Relaxed structures from a DFT study of these cases:
- an O vacancy with added H near the interface of monoclinic HfO2(001) on amorphous SiO2
- an O vacancy near the interface of monoclinic HfO2(001) on amorphous SiO2

They can include metastable forms and reference structures, such as a clean host or a free molecule. Learned potentials proposed many of the starting structures, and made any amorphous part.

A periodic cell (HHf50O177Si39, charge +2, net moment 1 μB), relaxed in HSE06:
267
Lattice="11.4649 0 0 0.1224 11.5557 0 0 0 26.6217" pbc="T T T"
O 0.524 4.088 0.048
O 10.49 1.838 0.102
O 2.876 8.654 0.079
O 7.94 8.848 0.103
O 3.446 11.335 0.096
O 1.184 6.747 0.216
O 6.14 4.161 0.314
O 2.78 2.308 0.515
O 9.634 5.303 0.532
O 0.588 9.316 0.502
O 7.45 0.273 0.615
Hf 5.687 11.41 0.649
O 5.463 7.031 0.741
Hf 3.554 6.796 0.915
Hf 9.998 9.025 0.958
Hf 0.78 2.245 1.208
Hf 7.747 4.501 1.24
Hf 9.118 0.801 1.393
Hf 4.71 3.202 1.38
Hf 2.397 10.108 1.536
Hf 0.123 5.598 1.571
Hf 6.819 8.011 1.663
O 1.187 0.325 1.782
O 8.298 2.698 1.821
O 3.609 4.925 1.768
O 5.848 9.749 1.894
O 10.626 7.366 2.011
O 5.462 1.469 2.375
O 10.119 10.707 2.403
O 0.9 3.789 2.54
O 7.738 6.182 2.466
O 3.273 8.368 2.563
O 10.816 1.76 2.738
O 8.61 8.682 2.723
O 6.297 4.038 2.831
O 1.651 6.279 2.839
O 3.838 10.971 2.794
O 3.523 2.861 3.223
O 10.315 5.125 3.231
O 8.128 0.564 3.282
O 1.233 9.744 3.264
O 5.872 7.589 3.481
Hf 0.205 0.006 3.634
Hf 7.131 2.297 3.669
Hf 2.616 4.631 3.677
Hf 9.488 6.977 3.694
Hf 4.825 9.357 3.732
Hf 3.962 1.064 4.016
Hf 10.849 3.364 4.136
Hf 1.758 7.945 4.112
Hf 8.655 10.313 4.085
Hf 6.308 5.706 4.159
O 1.925 0.795 4.421
O 8.846 3.045 4.515
O 4.315 5.396 4.495
O 6.647 10.026 4.48
O 11.216 7.573 4.574
O 5.849 1.323 5.047
O 1.292 3.646 5.105
O 8.205 5.939 5.126
O 10.531 10.558 5.054
O 3.629 8.259 5.161
O 11.138 1.473 5.341
O 6.592 3.79 5.392
O 2.059 6.084 5.425
O 8.941 8.392 5.383
O 4.37 10.727 5.356
O 3.583 2.07 5.899
O 1.354 8.996 5.917
O 8.272 11.323 5.928
O 10.49 4.399 5.957
O 5.95 6.63 6.048
Hf 1.585 1.749 6.263
Hf 8.478 4.07 6.317
Hf 10.848 8.647 6.317
Hf 6.276 10.979 6.283
Hf 3.925 6.374 6.359
Hf 9.897 0.431 6.694
Hf 5.299 2.768 6.698
Hf 3.097 9.671 6.729
Hf 0.773 5.067 6.759
Hf 7.693 7.363 6.778
O 8.959 2.247 7.148
O 2.133 11.464 7.06
O 4.367 4.558 7.164
O 11.313 6.867 7.234
O 6.741 9.154 7.153
O 6.198 1.076 7.678
O 1.642 3.374 7.724
O 10.86 10.3 7.655
O 8.563 5.667 7.785
O 3.993 7.979 7.774
O 4.783 10.534 7.939
O 0.091 1.305 7.954
O 7.008 3.645 7.995
O 9.354 8.205 8.049
O 2.436 5.935 8.052
O 8.79 0.079 8.539
O 4.255 2.445 8.535
O 1.992 9.311 8.51
O 11.132 4.712 8.618
O 6.638 7.031 8.685
Hf 7.895 1.882 8.872
Hf 5.651 8.811 8.929
Hf 1.076 11.123 8.861
Hf 3.308 4.221 8.965
Hf 10.257 6.517 9.005
Hf 4.675 0.618 9.27
Hf 9.367 9.846 9.345
Hf 0.161 2.898 9.36
Hf 7.067 5.202 9.392
Hf 2.477 7.568 9.43
O 2.699 0.254 9.686
O 7.393 9.457 9.838
O 9.625 2.448 9.875
O 5.09 4.903 9.893
O 0.506 7.14 9.934
O 11.228 10.134 10.211
O 6.585 0.811 10.285
O 2.004 3.188 10.322
O 4.396 7.749 10.396
O 0.457 0.995 10.547
O 7.338 3.298 10.532
O 8.91 5.453 10.457
O 5.13 10.244 10.51
O 2.806 5.612 10.649
O 9.672 7.921 10.754
O 4.323 1.652 11.062
O 2.1 8.869 11.117
O 8.951 10.915 11.185
O 11.23 3.89 11.254
Hf 2.32 1.209 11.529
Hf 7.019 10.579 11.529
Hf 9.227 3.569 11.583
Hf 4.671 5.953 11.633
O 6.685 6.222 11.598
Hf 0.149 8.29 11.72
Hf 6.114 2.245 11.804
Hf 10.755 11.538 11.832
Hf 3.843 9.472 11.9
Hf 1.555 4.583 12.035
Hf 8.567 6.866 12.118
O 3.105 11.175 12.384
O 5.002 3.865 12.536
O 1.431 6.915 12.617
O 11.017 9.853 12.725
O 9.63 1.681 12.786
O 7.205 0.715 12.868
O 2.538 2.887 12.853
O 9.291 5.028 13.044
O 3.995 7.721 13.008
O 0.712 0.64 13.12
O 7.626 3.108 13.054
O 5.564 10.46 13.085
O 10.427 7.106 13.212
O 3.256 5.41 13.269
O 4.786 1.574 13.6
Si 3.99 3.073 13.567
O 0.425 4.784 13.638
Si 2.703 6.902 13.613
Si 8.246 1.733 13.659
Si 10.563 5.601 13.936
Si 5.082 0.023 14.231
O 1.625 9.811 14.26
O 7.942 6.941 14.406
Si 0.878 11.286 14.451
H 7.27 6.265 14.556
O 3.87 3.496 15.071
O 2.326 7.415 15.097
O 3.997 10.97 15.068
O 10.844 11.047 15.075
O 8.214 1.704 15.274
O 6.183 0.259 15.371
O 9.033 9.082 15.416
O 10.307 5.374 15.515
O 1.606 0.435 15.649
Si 1.644 8.816 15.558
Si 8.266 7.741 15.862
O 0.098 8.664 15.977
Si 10.386 9.786 15.99
Si 6.899 1.406 16.244
Si 2.962 11.142 16.287
O 6.009 2.764 16.401
Si 4.611 3.6 16.493
O 6.804 7.908 16.454
O 4.792 5.188 16.73
O 2.471 9.636 16.689
O 9.083 6.933 16.993
Si 10.276 5.827 17.075
O 3.474 0.378 17.522
O 0.209 6.498 17.498
O 10.107 10.271 17.476
O 3.565 3.014 17.552
O 4.594 7.723 17.642
O 7.196 0.808 17.706
Si 6.079 8.355 17.832
Si 4.229 6.157 17.916
O 6.327 9.935 17.88
O 2.656 5.997 18.127
O 10.001 4.687 18.213
Si 3.1 1.714 18.376
O 1.521 1.707 18.66
Si 7.029 11.119 18.74
Si 1.22 6.345 18.754
Si 10.046 10.586 19.055
O 5.033 5.658 19.216
O 6.663 7.72 19.205
O 10.767 0.364 19.34
O 8.463 10.731 19.394
O 1.292 7.704 19.594
O 3.972 1.734 19.71
Si 10.713 4.364 19.681
O 0.66 5.157 19.688
Si 0.393 1.455 19.802
O 11.014 2.813 19.944
O 10.741 9.388 19.89
O 5.936 11.4 19.88
Si 6.163 6.436 20.06
O 7.411 5.472 20.321
O 1.818 10.1 20.438
Si 0.714 8.907 20.48
Si 4.806 0.79 20.71
O 9.808 4.846 20.928
O 1.168 0.977 21.158
O 5.824 1.709 21.54
O 5.454 6.821 21.468
Si 8.341 5.006 21.559
Si 2.182 11.22 21.567
O 3.783 11.538 21.554
O 5.238 4.199 21.978
O 0.526 8.47 22.031
O 7.755 3.586 22.136
Si 6.254 3.003 22.378
Si 5.032 5.699 22.557
O 8.305 6.176 22.699
O 1.689 10.599 23.001
O 3.538 5.816 23.09
Si 0.728 9.32 23.392
O 5.996 5.845 23.845
O 6.067 2.493 23.913
O 10.762 9.796 23.948
Si 7.395 6.602 23.987
O 7.129 8.167 24.246
O 10.142 0.692 24.325
O 11.228 2.984 24.413
O 1.699 4.676 24.355
Si 3.209 5.169 24.544
O 8.274 10.422 24.493
O 3.533 1.433 24.588
O 1.326 8.402 24.583
O 10.702 5.498 24.76
Si 9.804 10.763 24.792
Si 4.807 2.437 24.897
O 4.131 3.89 24.936
Si 0.324 4.357 25.057
Si 11.09 1.612 25.202
O 8.136 6.026 25.314
Si 7.277 9.412 25.28
O 1.129 1.092 25.686
O 3.441 6.219 25.693
O 5.944 10.19 25.712
Si 9.677 6.209 25.775
Si 2.766 1.105 25.977
O 10.141 7.712 26.018
Si 1.377 8.221 26.179
O 5.204 1.832 26.372
O 9.966 10.766 26.414

A periodic cell (Hf50O178Si39), relaxed in r2SCAN:
267
Lattice="11.4649 0 0 0.1224 11.5557 0 0 0 26.6217" pbc="T T T"
O 10.491 1.801 0.047
O 0.538 4.051 0.001
O 2.886 8.618 0.014
O 7.942 8.841 0.073
O 3.452 11.286 0.061
O 6.094 4.145 0.242
O 1.216 6.683 0.192
O 2.757 2.265 0.445
O 7.463 0.249 0.545
O 9.65 5.248 0.522
O 0.589 9.259 0.456
O 5.491 7.016 0.642
Hf 5.688 11.399 0.619
Hf 3.587 6.762 0.837
Hf 9.988 9 0.93
Hf 0.767 2.209 1.182
Hf 7.711 4.493 1.173
Hf 4.684 3.172 1.333
Hf 9.11 0.793 1.363
Hf 2.39 10.062 1.506
Hf 0.125 5.554 1.556
Hf 6.81 7.997 1.635
O 1.176 0.29 1.733
O 3.587 4.91 1.699
O 8.285 2.694 1.755
O 5.823 9.735 1.833
O 10.627 7.339 1.96
O 5.442 1.429 2.306
O 10.104 10.684 2.343
O 7.719 6.16 2.396
O 0.888 3.747 2.5
O 3.258 8.32 2.507
O 10.793 1.73 2.703
O 8.598 8.664 2.672
O 6.263 4.013 2.763
O 1.612 6.238 2.848
O 3.807 10.941 2.765
O 8.107 0.558 3.224
O 3.503 2.84 3.161
O 10.305 5.106 3.199
O 1.21 9.714 3.219
O 5.842 7.572 3.418
Hf 7.117 2.297 3.64
Hf 0.315 11.544 3.621
Hf 2.598 4.611 3.669
Hf 9.48 6.965 3.665
Hf 4.805 9.347 3.712
Hf 3.937 1.049 3.986
Hf 10.835 3.349 4.12
Hf 6.289 5.687 4.114
Hf 1.744 7.923 4.099
Hf 8.639 10.305 4.056
O 1.902 0.785 4.373
O 4.293 5.371 4.448
O 6.622 10.029 4.418
O 8.829 3.018 4.477
O 11.199 7.546 4.549
O 5.833 1.327 4.991
O 8.185 5.941 5.042
O 10.513 10.562 5.01
O 1.282 3.647 5.056
O 3.616 8.26 5.121
O 11.121 1.48 5.327
O 6.573 3.795 5.335
O 8.921 8.41 5.303
O 4.346 10.733 5.322
O 2.053 6.091 5.431
O 3.559 2.074 5.839
O 10.472 4.405 5.912
O 1.328 9.01 5.87
O 8.242 11.341 5.872
O 5.917 6.633 5.961
Hf 1.561 1.762 6.257
Hf 8.452 4.059 6.307
Hf 10.814 8.645 6.305
Hf 6.241 10.995 6.261
Hf 3.915 6.355 6.359
Hf 9.847 0.446 6.705
Hf 5.276 2.772 6.676
Hf 7.66 7.378 6.711
Hf 3.068 9.657 6.715
Hf 0.743 5.066 6.767
O 2.128 11.475 7.024
O 4.356 4.554 7.131
O 6.696 9.183 7.071
O 8.956 2.272 7.154
O 11.332 6.901 7.237
O 6.158 1.068 7.65
O 10.833 10.301 7.63
O 1.598 3.355 7.664
O 8.526 5.69 7.669
O 3.968 7.969 7.743
O 6.971 3.619 7.935
O 9.296 8.221 7.933
O 4.733 10.553 7.923
O 0.059 1.301 7.957
O 2.446 5.896 8.087
O 8.736 0.106 8.496
O 4.204 2.449 8.471
O 6.583 7.067 8.541
O 1.951 9.299 8.468
O 11.093 4.712 8.557
Hf 1.107 11.164 8.847
Hf 7.819 1.898 8.924
Hf 5.654 8.857 8.903
Hf 3.324 4.222 9.03
Hf 10.206 6.551 9.021
Hf 4.652 0.647 9.285
Hf 0.076 2.925 9.337
Hf 7.054 5.248 9.315
Hf 9.361 9.836 9.313
Hf 2.516 7.533 9.433
O 2.654 0.332 9.69
O 7.384 9.501 9.757
O 9.543 2.44 9.909
O 5.034 4.96 9.853
O 0.582 6.939 9.973
O 8.951 5.322 10.213
O 11.273 10.244 10.188
O 6.468 0.918 10.323
O 1.867 3.353 10.269
O 4.434 7.822 10.387
O 7.209 3.363 10.523
O 9.848 8.056 10.491
O 5.127 10.298 10.493
O 0.424 1.103 10.597
O 2.809 5.731 10.848
O 4.162 1.87 10.982
O 2.092 8.93 10.99
O 6.774 6.277 11.143
O 8.971 10.981 11.101
O 11.073 3.977 11.244
Hf 0.148 8.513 11.445
Hf 9.034 3.715 11.503
Hf 2.26 1.375 11.572
Hf 7.079 10.449 11.612
Hf 4.803 6.104 11.685
Hf 10.592 0.071 11.856
Hf 5.899 2.243 11.932
Hf 3.82 9.567 11.876
Hf 1.199 4.88 11.966
O 2.989 11.242 12.299
O 7.611 8.791 12.524
O 4.783 4.056 12.552
O 1.131 7.087 12.691
O 10.975 9.876 12.703
O 7.241 0.629 12.85
O 9.618 1.73 12.799
O 2.246 3.201 12.797
Hf 7.609 6.883 12.854
O 3.68 7.788 12.943
O 7.534 3.094 13.032
O 9.003 5.18 13.102
O 5.455 10.357 13.068
O 0.691 0.728 13.192
O 5.87 6.483 13.436
O 4.875 1.428 13.491
Si 8.204 1.717 13.602
Si 3.512 3.902 13.555
O 2.884 5.447 13.583
Si 2.448 7.036 13.649
O 11.48 5.133 13.682
Si 5.214 11.536 14.178
Si 10.066 5.454 14.332
O 1.57 9.875 14.348
Si 0.878 11.378 14.514
O 9.246 6.954 14.679
O 3.719 3.326 15.008
O 3.964 11.014 15.039
O 10.834 11.123 15.113
O 8.156 1.699 15.229
O 2.196 7.472 15.179
O 6.213 0.072 15.349
Si 1.642 8.907 15.664
O 1.605 0.47 15.757
O 10.109 4.822 15.852
O 9.114 9.239 16.014
Si 8.821 7.658 16.131
Si 6.863 1.289 16.165
O 0.144 8.808 16.249
Si 10.508 10.017 16.246
Si 3.013 11.176 16.304
O 5.873 2.58 16.36
Si 4.509 3.458 16.407
O 7.247 7.54 16.453
O 4.724 5.049 16.597
O 2.573 9.665 16.749
Si 10.471 5.511 17.294
O 9.58 6.875 17.322
O 0.547 6.005 17.428
O 4.9 7.567 17.497
O 3.564 0.361 17.556
O 7.25 0.724 17.632
O 3.487 2.973 17.562
Si 6.403 8.149 17.716
O 10.506 10.769 17.65
Si 4.453 6.038 17.846
O 6.611 9.741 17.757
Si 3.15 1.661 18.435
O 2.941 6.022 18.372
O 10.196 4.541 18.572
Si 7.137 11.008 18.63
O 1.586 1.573 18.827
Si 1.417 6.283 18.779
O 5.413 5.458 19.013
O 6.896 7.597 19.173
Si 10.168 10.757 19.223
O 1.264 7.775 19.367
O 8.555 10.735 19.383
O 4.086 1.69 19.738
O 5.982 11.259 19.73
O 10.759 0.508 19.833
O 0.855 5.282 19.923
O 10.825 9.466 19.94
Si 10.973 4.385 20.02
Si 6.391 6.29 19.988
Si 0.576 1.452 20.099
O 11.415 2.895 20.378
O 7.652 5.385 20.38
Si 0.807 8.904 20.415
O 1.949 10.072 20.43
Si 4.967 0.684 20.647
O 10.015 4.838 21.24
O 5.53 6.646 21.328
O 1.433 0.914 21.373
O 6.051 1.582 21.442
Si 2.401 11.098 21.627
O 4.004 11.402 21.551
Si 8.481 4.956 21.701
O 5.312 4.057 21.889
O 0.656 8.383 21.952
O 7.847 3.531 22.228
Si 6.347 2.889 22.338
Si 5.079 5.565 22.451
O 8.349 6.15 22.804
O 3.574 5.71 22.963
O 1.911 10.407 23.027
Si 0.825 9.207 23.344
O 5.998 5.736 23.776
O 10.867 9.782 23.84
O 6.052 2.375 23.852
Si 7.356 6.536 24.042
O 10.135 0.647 24.262
O 1.673 4.718 24.29
O 7.051 8.094 24.274
O 11.275 2.928 24.364
O 8.338 10.291 24.399
O 3.517 1.355 24.535
Si 3.214 5.135 24.451
O 1.312 8.245 24.545
O 10.643 5.419 24.726
Si 9.859 10.688 24.715
Si 4.785 2.37 24.835
O 4.102 3.822 24.82
Si 0.322 4.322 25.017
Si 11.096 1.553 25.151
Si 7.286 9.384 25.249
O 8.077 5.961 25.39
O 1.118 0.982 25.612
O 3.489 6.189 25.591
O 5.971 10.213 25.639
Si 9.658 6.155 25.772
Si 2.744 1.037 25.93
O 10.118 7.666 25.965
Si 1.384 8.157 26.152
O 5.194 1.806 26.317
O 10.005 10.702 26.333
